Computed values

Compound, System, Functional, Remark, Activation energy relative to the separately adsorbed reactants [eV]
surface step MoO2(C2H5)Br* + H* → MoO2Br* + C2H6* on the (110) face of molybdenum, -, optB88-vdW//rev-vdW-DF2, "the same calculation in rev-vdW-DF2 missed its lab check; the saddle is only one stage's, and another may be higher; DFT didn't follow the whole path", 1.39
reaction Ru(cymene)(chd)* + O* → Ru(chd)* + cyclo[C(CH(CH3)2)CH(O)CHC(CH3)CHCH]* on Ru(0001), "chd: 1,3-cyclohexadiene, cymene: p-cymene", r2SCAN+rVV10//rev-vdW-DF2, "the same calculation in rev-vdW-DF2 missed its lab check; only an estimate, as no saddle converged", 1.66